## gas-phase proton-transfer reaction TiBr2I2 + HI → TiBrI3 + HBr
transition-state theory with Eckart tunneling on CCSD(T)//ωB97X-D3(BJ) results
remark: the same calculation in ωB97M-V missed its lab check on rates; its basis overbinds saddles with such heavy atoms, so the barrier is probably too low
log10 rate constant (cm3 molecule-1 s-1, 100 °C, high-P limit): -22.2
log10 rate constant (cm3 molecule-1 s-1, 200 °C, high-P limit): -20.2
log10 rate constant (cm3 molecule-1 s-1, 300 °C, high-P limit): -18.9
log10 rate constant (cm3 molecule-1 s-1, 400 °C, high-P limit): -18.0

## SiMe3(NHSiMe3) adsorbed on bare GaAs(110), coverage 0.74 per nm², intact
ωB97M-V//r²SCAN+rVV10 results
remark: the same calculation in r2SCAN+rVV10 missed its lab check
Ead (negative values indicate attraction to the surface): -1.10 eV

## tantalum-doped anatase TiO2 (I41/amd), 1.56% Ti-site substitution, 4.6×10²⁰ cm⁻³, neutral dopants arranged periodically, fixed undoped r2SCAN cell, without spin-orbit interaction
TASK on r²SCAN geometries results
remark: the same calculation in HSE06 missed its lab check
calculated electron-induced band gap change in the pristine host (jellium model, equal carrier density): 0.027 eV
Drude effective mass of the pure host with as many conduction electrons on a homogeneous positive background: 0.812 m0
unscreened ωp of the jellium-compensated pristine host at equal electron concentration: 0.881 eV

## HfN [Fm-3m, No. 225], isolated 0.65 nm thick (111) slab, 5 atomic planes, both outermost planes Hf, [1-21] transport at 300 K
r2SCAN meta-GGA results
remark: not checked against measurements; magnetic here, unlike the bulk, perhaps spuriously
Sharvin conductance per unit width with EF shifted by -0.2 eV: 7.34 G₀/nm
Sharvin conductance per unit width with EF shifted by -0.1 eV: 6.12 G₀/nm
Sharvin conductance per unit width with EF shifted by +0.1 eV: 3.61 G₀/nm
Sharvin conductance per unit width with EF shifted by +0.2 eV: 3.31 G₀/nm

## C [Fd-3m], Ni on C's site, charge +1, spin 1/2, about C2v symmetry, nucleus: Ni with 4 C at 1.75 to 1.78 Å, part of the defect and with the most spin
r²SCAN on HSE06 geometries results
Voronoi spin population of the atom: 0.311 electrons

## hexagonal BN, vacancy–Be defect pair (VN–BeB), at the measured lattice, charge 0, atom: N with 2 B at 1.40 to 1.42 Å and 1 Be at 1.56 Å, 1.6 Å from the defect
PBEsol ΔSCF on r²SCAN geometries results
remark: such values missed their lab check
N 1s core-level shift (CLS) referenced to the ideal bulk crystal: -1.32 eV

## amorphous mixed oxide of indium, gallium and zinc in the atomic proportions 3:2:1, O atom (bonded to 3 In and 1 Ga; 2.75 Å from the defect) at an O vacancy holding two H (charge +2; as one H on metal and a hydroxyl; the missing O was bonded to 3 In and 1 Ga; nearest metals In at 2.1 Å, In at 2.2 Å, Ga at 2.4 Å, In at 2.4 Å and Ga at 3.7 Å)
LAK on r²SCAN geometries results
remark: such values missed their lab check; a learned potential made the glass
¹⁷O quadrupolar coupling constant C_Q: -1.44 MHz

## (101) face of alpha-cristobalite SiO2 carrying 4.9 hydroxyls per square nanometre as single silanols, C atom (in a molecule with no bond to the surface; bonded to O and Co; one of 6 alike) of intact adsorbed dicobalt hexacarbonyl tert-butylacetylene, 0.61 nm⁻² coverage
HSE06 ΔSCF on r²SCAN+rVV10 geometries results
remark: its lab check passed, but had no case like this; less sure, as electrons probably drifted into a level that the hole pulls down
binding energy Eb of the carbon 1s level with respect to the vacuum level of the surface without adsorbates (calibrated to one measured line): 293.23 eV

## Zn2SnO4 (P4122), with 12.5% of Sn replaced by Sb (1.5 × 10^21 cm^-3), neutral dopants arranged periodically, fixed undoped r2SCAN cell, without spin-orbit interaction
LAK on r²SCAN geometries results
remark: the same calculation in HSE06 missed its lab check
calculated electron-induced band gap change in the pristine host (jellium model, equal carrier density): -0.008 eV
shift of the absorption edge to higher energy in the dopant-free host with the same number of extra electrons in jellium: 1.353 eV
Drude effective mass of the pure host with as many conduction electrons on a homogeneous positive background: 0.465 m0
unscreened ωp of the jellium-compensated pristine host at equal electron concentration: 2.14 eV

## the reaction Zr(CH3CH(CH2)CH3)Cp2Cl* + H* → ZrCp2Cl* + CH3CH(CH3)CH3* on Al-terminated D023-ZrAl3(110)
harmonic transition-state theory on optB88-vdW//rev-vdW-DF2 results
remark: the same calculation in rev-vdW-DF2 missed its lab check on barriers; the saddle is only one stage's, and another may be higher; DFT didn't follow the whole path
log10(kf/s⁻¹) at 200 °C, per site at unit coverages: -1.5
log10(kf/s⁻¹) at 300 °C, per site at unit coverages: 1.0
log10(kf/s⁻¹) at 400 °C, per site at unit coverages: 2.8
log10 of the site-normalized backward rate constant in s⁻¹ at unit coverages, 300 °C: -7.5

## gas-phase proton-transfer reaction Ta(CH3)3Cl2 + HI → Ta(CH3)2Cl2I + CH4
transition-state theory with Eckart tunneling on r²SCAN-D4//ωB97X-D3(BJ) results
remark: the same calculation in ωB97M-V missed its lab check on rates
log10 rate constant (cm3 molecule-1 s-1, 100 °C, high-P limit): -17.3
log10 rate constant (cm3 molecule-1 s-1, 200 °C, high-P limit): -16.6
log10 rate constant (cm3 molecule-1 s-1, 300 °C, high-P limit): -16.0
log10 rate constant (cm3 molecule-1 s-1, 400 °C, high-P limit): -15.6

## a-Ga-Zn-O (cation ratio Ga:Zn = 1:1), O atom (bonded to 3 Ga; 2.88 Å from the defect) at an O vacancy holding two H (charge +2; as one H on metal and a hydroxyl; the missing O was bonded to 2 Ga and 1 Zn; nearest metals Ga at 1.8 Å, Zn at 2.2 Å, Ga at 2.9 Å, Zn at 3.1 Å and Ga at 3.2 Å)
LAK on r²SCAN geometries results
remark: such values missed their lab check; a learned potential made the glass
¹⁷O quadrupolar coupling constant C_Q: 5.19 MHz

## m-HfO2, N–Ba defect pair (NO–BaHf), charge +2, spin 1/2, on the O site with 3 Hf at a mean 2.08 Å, about C1 symmetry, nucleus: Hf with 7 O at 2.06 to 2.23 Å and 1 N at 2.67 Å, 2.67 Å from the atom with the most spin
HSE06 hybrid DFT results
Voronoi spin population of the atom: 0.013 electrons
Np↑ − Np↓ in the atom's PAW sphere: 0.001 electrons
Nd↑ − Nd↓ in the atom's PAW sphere: 0.012 electrons

## zinc-blende ZnS(110) with one H2S per top-layer Zn, one third dissociated to SH + H, O atom (bonded to S and Zn of the surface) of reacted O3 (split into HO2 (with H from the slab, on S) and HOS (with SH from the slab, on Zn)), 0.82 nm⁻² coverage
r²SCAN ΔSCF on r²SCAN+rVV10 geometries results
remark: not checked against measurements; the surface is metastable, as it has a lower form; other products may be lower
ΔBE(O 1s) vs. O bonded to O in O3(g): -4.16 eV
initial-state (IS) contribution to the O 1s core-electron binding energy (CEBE) shift from O bound to another O atom in gaseous O3: -1.80 eV
core-hole relaxation part of ΔEB(O 1s) w.r.t. O bound to a neighbouring O in gas-phase O3: -2.36 eV

## amorphous InGaZnO4 (cooled at 270 K/ps), In atom (bonded to 4 O; 3.87 Å from the defect) at an O vacancy with one H 4.0 Å away (charge -1; as H on metal; the missing O was bonded to 2 In and 1 Ga; the metals nearest to the vacant site are Zn at 1.7 Å, In at 2.0 Å, In at 2.5 Å, Zn at 3.0 Å and Ga at 3.5 Å)
r2SCAN meta-GGA results
remark: such values missed their lab check, which had only other elements; a learned potential made the glass; it may ionize in a larger cell; metals trap two of the electrons, and in HSE06 such forms are almost never as stable as charge +1
nuclear quadrupole interaction constant C_Q(¹¹⁵In): 192 MHz
η (EFG): 0.36

## subsurface interstitial O under the Sc-terminated ScSi(010) surface, axes c < a < b, the most weakly bound atom of an adsorbed layer of 5.2 O atoms/nm² (3 per cell), with the others left on the surface, most stable site up to 2.15 Å deep
rev-vdW-DF2 results
remark: this method missed its lab check on pure metals
energy with respect to surface-adsorbed O: 0.35 eV